DFT results

Formula	Space group	Functional	Formation energy per atom [eV atom⁻¹]
Rh<sub>3</sub>W	P6<sub>3</sub>/mmc	vdW-DF-cx	-0.29